Computed values

We ran r2SCAN + spin-orbit coupling on holes in Ba2GeSe2S2 [P21/m] and found that its thermopower at 600 K for a doping level of 1e+18 cm⁻³ is 609 uV/K, its thermopower at 600 K for a doping level of 1e+19 cm⁻³ is 412 uV/K, its thermopower at 600 K for a doping level of 1e+20 cm⁻³ is 222 uV/K and its thermopower at 600 K for a doping level of 1e+21 cm⁻³ is 65 uV/K. We ran r2SCAN + spin-orbit coupling on hole-type charge carriers in Ca1 K4 O12 U3 [Im-3m] and found that its thermopower at 600 K for a doping level of 1e+18 cm⁻³ is 708 uV/K, its thermopower at 600 K for a doping level of 1e+19 cm⁻³ is 510 uV/K, its thermopower at 600 K for a doping level of 1e+20 cm⁻³ is 314 uV/K and its thermopower at 600 K for a doping level of 1e+21 cm⁻³ is 129 uV/K. When hole-type charge carriers in Cs2 Se3 Zr1 [Cmcm] is calculated with HSE06 + spin-orbit coupling, the thermopower at 600 K for a doping level of 1e+18 cm⁻³ is 647 uV/K, the thermopower at 600 K for a doping level of 1e+19 cm⁻³ is 449 uV/K, the thermopower at 600 K for a doping level of 1e+20 cm⁻³ is 254 uV/K and the thermopower at 600 K for a doping level of 1e+21 cm⁻³ is 81 uV/K. When conduction-band electrons in gallium germanium telluride [R-3m] is calculated with r2SCAN + spin-orbit coupling (remark: The undoped crystal's own electrons and holes change the coefficient by 10 μV/K or more up to 10¹⁸ per cm³ at 600 K and up to 10¹⁹ at 900 K, and the second set's often at heavier doping and lower temperature too. Those values hang on the gap, and on giving electrons and holes the same relaxation time. r2SCAN usually makes a gap too narrow. HSE06 gives these bands a gap of 0.80 eV), the thermopower at 600 K for a doping level of 1e+18 cm⁻³ is -509 uV/K, the thermopower at 600 K for a doping level of 1e+19 cm⁻³ is -373 uV/K, the thermopower at 600 K for a doping level of 1e+20 cm⁻³ is -185 uV/K and the thermopower at 600 K for a doping level of 1e+21 cm⁻³ is -44 uV/K. When hole-type charge carriers in Ba1 Ge1 O5 Sn1 [C2/c] is calculated with HSE06 + spin-orbit coupling, the thermopower at 600 K for a doping level of 1e+18 cm⁻³ is 756 uV/K, the thermopower at 600 K for a doping level of 1e+19 cm⁻³ is 558 uV/K, the thermopower at 600 K for a doping level of 1e+20 cm⁻³ is 359 uV/K and the thermopower at 600 K for a doping level of 1e+21 cm⁻³ is 160 uV/K. We ran r2SCAN + spin-orbit coupling on hole-type charge carriers in pseudowollastonite-type strontium germanate [C2/c] and found that its thermopower at 600 K for a doping level of 1e+18 cm⁻³ is 774 uV/K, its thermopower at 600 K for a doping level of 1e+19 cm⁻³ is 575 uV/K, its thermopower at 600 K for a doping level of 1e+20 cm⁻³ is 377 uV/K and its thermopower at 600 K for a doping level of 1e+21 cm⁻³ is 180 uV/K. When holes in MgBeTe2 [Pmn21] is calculated with r2SCAN + spin-orbit coupling, the thermopower at 600 K for a doping level of 1e+18 cm⁻³ is 547 uV/K, the thermopower at 600 K for a doping level of 1e+19 cm⁻³ is 352 uV/K, the thermopower at 600 K for a doping level of 1e+20 cm⁻³ is 182 uV/K and the thermopower at 600 K for a doping level of 1e+21 cm⁻³ is 67 uV/K. We ran HSE06 + spin-orbit coupling on electrons in Cd2Sn2AsP3 [C2] and found that its thermopower at 600 K for a doping level of 1e+18 cm⁻³ is -263 uV/K and its thermopower at 600 K for a doping level of 1e+19 cm⁻³ is -106 uV/K. When hole-type charge carriers in Ba4 Hf3 S10 [I4/mmm] is calculated with HSE06 + spin-orbit coupling, the thermopower at 600 K for a doping level of 1e+18 cm⁻³ is 729 uV/K, the thermopower at 600 K for a doping level of 1e+19 cm⁻³ is 531 uV/K, the thermopower at 600 K for a doping level of 1e+20 cm⁻³ is 334 uV/K and the thermopower at 600 K for a doping level of 1e+21 cm⁻³ is 143 uV/K. When conduction-band electrons in Ba2 Hf1 Se4 [I4/mmm] is calculated with HSE06 + spin-orbit coupling, the thermopower at 600 K for a doping level of 1e+18 cm⁻³ is -489 uV/K, the thermopower at 600 K for a doping level of 1e+19 cm⁻³ is -291 uV/K and the thermopower at 600 K for a doping level of 1e+20 cm⁻³ is -101 uV/K. We ran r2SCAN + spin-orbit coupling on hole-type charge carriers in scandium(III) selenide [R-3] (remark: The undoped crystal's own electrons and holes change the coefficient by 10 μV/K or more up to 10¹⁸ per cm³ at 900 K, and the second set's often at heavier doping and lower temperature too. Those values hang on the gap, and on giving electrons and holes the same relaxation time. r2SCAN usually makes a gap too narrow. HSE06 gives these bands a gap of 1.68 eV) and found that its thermopower at 600 K for a doping level of 1e+18 cm⁻³ is 528 uV/K, its thermopower at 600 K for a doping level of 1e+19 cm⁻³ is 334 uV/K, its thermopower at 600 K for a doping level of 1e+20 cm⁻³ is 166 uV/K and its thermopower at 600 K for a doping level of 1e+21 cm⁻³ is 63 uV/K. When hole-type charge carriers in Mg1 Te2 Zn1 [Pmn2_1] is calculated with r2SCAN + spin-orbit coupling, the thermopower at 600 K for a doping level of 1e+18 cm⁻³ is 595 uV/K, the thermopower at 600 K for a doping level of 1e+19 cm⁻³ is 398 uV/K, the thermopower at 600 K for a doping level of 1e+20 cm⁻³ is 210 uV/K and the thermopower at 600 K for a doping level of 1e+21 cm⁻³ is 67 uV/K.